Calculated properties

alpha-TiNBr in Pmmn, sheet, 1 layer by DFT-LDA => ionization energy 6.46 eV
ordered Ga0.6Al0.4Sb(11-20) in R3m, 6.6 Å thick by GGA-PBE => ionization energy 4.71 eV